With PBEsol + transition-state theory with r2SCAN vibrations, we obtain for AlIr (space group #221) (Al excess of 0.2 at.%) (remark: the same calculation in r2SCAN missed its lab check on diffusion in compounds; pairs of vacancies form at almost no cost in this crystal; a lower path may exist) an Arrhenius activation energy of the Al net-transport diffusion coefficient (not the tracer one) at 300 °C of 2.66 eV, a log10 D_Al (cm²/s) at 100 °C, net transport, not tracer of -38.6, a log10 D_Al (cm²/s) at 300 °C, net transport, not tracer of -26.1, a log10 D_Al (cm²/s) at 400 °C, net transport, not tracer of -22.6 and a pre-exponential term D0 of Al diffusion (net transport, not tracer) of 0.002 cm²/s.